First-principles data

Calculations on a single W adatom on Al(111) with Ru in a quarter of its top layer with r2SCAN+rVV10 (remark: not checked against measurements; the adatom is metastable, as it's lower once it enters or rearranges the surface; a lower route may have been missed; the adatom is partly embedded, or the surface buckles under it; probably depends on the cell's size; functionals disagree on its spin; the added element's arrangement is assumed) yield an E_exch, barrier for swapping with a top-layer atom of 0.151 eV.